Computed values

| formula | case | method | remark | result |
|---|---|---|---|---|
| gaseous Bi(NMe2) | name: (dimethylamido)bismuth | ωB97M-V//ωB97X-D3(BJ) | a ground state's spin is unsure | energy change of the anion on relaxation from the neutral geometry -0.06 eV |
| gaseous AlH2(OSiMe3)⁻ | doublet, anion of: dihydrido(trimethylsiloxo)aluminium | ωB97X-D3(BJ) | - | distance between the central Al atom and a coordinating H atom 1.635 Å; aluminum–oxygen distance 1.782 Å; H–Al–H angle 112 deg; H-Al-O bond angle (min.) 108 deg; largest H–Al–O bond angle 110 deg |
| amorphous WO3, OH coverage 4.1 nm⁻² (native WOx model) | reaction Mo(NtBu)2(NMe2)2 → Mo(NtBu)2(NMe2)* + NMe2* (Mo(NtBu)2(NMe2)2 = bis(tert-butylimido)bis(dimethylamido)molybdenum), 1.46 nm² supercell | r2SCAN+rVV10 | one patch of a glass that a learned potential made | dTS(Mo–O) of the bond formed in the reaction 2.01 Å; dTS(N–W) of the bond formed in the reaction 2.02 Å; dTS(Mo–N) of the bond cleaved in the reaction 2.86 Å; lower bound on the imaginary frequency along the reaction coordinate at the transition state 53 1/cm |
| gas-phase reaction SeH(iPr) → SeH2 + propene | - | transition-state theory on PBE0-D3(BJ) | not checked against measurements | log10 k_uni (s⁻¹) in the high-pressure limit at 200 °C -11.8; log10 k_uni (s⁻¹) in the high-pressure limit at 300 °C -7.4; log10 k_uni (s⁻¹) in the high-pressure limit at 400 °C -4.2 |
| aluminum antimonide | aluminum-site carbon | G₀W₀@r2SCAN + r2SCAN+rVV10 relaxation energies | spin-orbit coupling matters here, and is left out; not converged with the cell's size; not checked against measurements | (+/0) donor level above the valence band 0.80 eV; (0/-) acceptor level above the valence band 1.21 eV |
| bare Ru(0001) | reaction HfCp(NMe2)3 → C11H22HfN3* + H* (by C-H scission; HfCp(NMe2)3 = (cyclopentadienyl)tris(dimethylamido)hafnium) at a full inhibitor layer of trimethylamine (bound by NMe3 → C3H8N* + ½ H2; 3.2 per nm²), less one molecule per cell,, 1.57 nm² cell, gas at 10 Pa | transition-state theory on r2SCAN+rVV10 | not checked against measurements; assumes that the H is carried off; with estimated vibrations | common logarithm of the net per-site reaction rate in s⁻¹ at 150 °C, competition from other reactions ignored 1.3; common logarithm of the net per-site reaction rate in s⁻¹ at 250 °C, competition from other reactions ignored -0.3; common logarithm of the net per-site reaction rate in s⁻¹ at 350 °C, competition from other reactions ignored -1.3 |
| (CH3)3CNH2* dissociation to (CH3)3CNH* + H* over the hexagonal MoSi2(10-11) surface with Si termination | - | RPBE//rev-vdW-DF2 | - | Ea from the adsorbed reactant 1.05 eV; transition-state energy relative to the gas-phase reactant 0.76 eV |
| ZnO (hexagonal, P63mc) with 2.78% Zr occupancy on the Zn site (1.2×10²¹ cm⁻³) | periodic charge-neutral doping, pristine r2SCAN lattice constants, SOC not included | TASK on r2SCAN geometries | not checked against measurements | doped-to-undoped band velocity ratio at the Fermi surface, corrected for supercell band folding 0.98; Fermi-surface spectral weight of the unfolded band 96 %; Zr character of the band at the Fermi surface 1.3 %; replaced-atom character of the undoped band at the Fermi surface 1.2 % |
| amorphous Si3N4 with 4.3 NH2 and 4.3 NH per nm² | reaction N-H* + HfCl4 → N-HfCl3* + HCl at a full inhibitor layer of benzoic acid (bound by PhCOOH + NH2* → C7H5O2* + NH3; 4.3 per nm²), 1.16 nm² cell, gas at 10 Pa | transition-state theory on rev-vdW-DF2//r2SCAN+rVV10 | not checked against measurements; from a constrained structure, not a true saddle; its edge-sharing tetrahedra may be unusually reactive; one patch of a glass that a learned potential made; the slab has a lower form; with estimated vibrations | log10 of the surface reaction rate constant relative to the adsorbed state, k in s⁻¹, T = 250 °C -20.2 |
| Si(110) with adsorbed H covering the rest of the surface | band of the bend of SiH bonded to three Si (the lower in wavenumber of 2 such; 2 modes per cell) at the reacting site after the step Si2H6(g) → SiH3* + SiH3* (at two bonded surface atoms (bare Ge and bare Ge)), cell area 1.3 nm² | rev-vdW-DF2 | the product may have lower forms | intensity-weighted average harmonic wavenumber 591 1/cm |
| GaN (hexagonal, P63mc) with 2.78% Mg occupancy on the Ga site (1.2×10²¹ cm⁻³) | periodic charge-neutral doping, pristine r2SCAN lattice constants, SOC not included | r²SCAN | the same calculation in HSE06 missed its lab check | calculated change in Eg on adding as many holes to the undoped host in jellium 0.029 eV; shift of the absorption edge to higher energy in the dopant-free host with the same number of holes in jellium 0.312 eV; optical mass m_opt with the acceptors replaced by host atoms and jellium at the same hole count 1.46 m_e; bare plasma frequency ωp of the pristine host at equal hole density in a uniform neutralising background 1.07 eV |
| initially bare wurtzite ZnO(10-10) after replacing 6.0 O per nm² by 2 F apiece | 1.34 nm² surface cell | r2SCAN+rVV10 | from a provisional projection | mean F-Zn ICOHP for added F bonded to 2 Zn -1.72 eV; mean ICOBI per F–Zn bond, added F with 2 Zn neighbors 0.19 |